DFT results

* Al₂Zn₂Mg [I4/mmm, No. 139]: HSE06 (remark: doubtful: it includes the strain energy of another functional's geometry) enthalpy of formation 0.00 eV atom⁻¹
* Hg₆Mg₂SeSTe₆ [Pm, No. 6]: SG4 enthalpy of formation -0.33 eV atom⁻¹